Simulation summary

We ran a mean-field microkinetic model on RPBE//rev-vdW-DF2 (worse than guessing on published processes) on thermal ALD of CoSi2 on Co/Si-terminated CoSi2(110) from Co(iPr-amd)2, then SiH4 (doses: 10 Pa for 2 s then 100 Pa for 10 s, with 5 s purges, iPr-amd: N,N'-diisopropylacetamidinate) (remark: this model missed its lab check; the precursor already loosens a ligand as it lands; the model has no sink for the precursor's carbon, so any that stays limits growth; the precursor may be bound too weakly, as this method favours another spin; no growth of CoSi2; that may be false, as this functional puts deposition too far uphill) and found that its net GPC (Co, 200 °C) is 0.00 atoms/nm², its net GPC (Si, 200 °C) is 0.00 atoms/nm², its net GPC (Co, 300 °C) is 0.00 atoms/nm², its net GPC (Si, 300 °C) is 0.00 atoms/nm², its net GPC (Co, 400 °C) is 0.00 atoms/nm² and its net GPC (Si, 400 °C) is 0.00 atoms/nm².
When Co(iPr-amd)2/H2O2 thermal ALD of Co on Co(0001) (doses: 10 Pa for 2 s then 100 Pa for 10 s, with 5 s purges, iPr-amd: N,N'-diisopropylacetamidinate) is calculated with a mean-field microkinetic model on RPBE//rev-vdW-DF2 (worse than guessing on published processes) (remark: this model missed its lab check; the precursor already loosens a ligand as it lands; the model has no sink for the precursor's carbon, so any that stays limits growth; the precursor may be bound too weakly, as this method favours another spin; saturation is unsure, as dense layers rebuild the surface; no growth of Co; that may be false, as this functional puts deposition too far uphill), the net GPC (Co, 100 °C) is 0.00 atoms/nm² and the net GPC (Co, 200 °C) is 0.00 atoms/nm².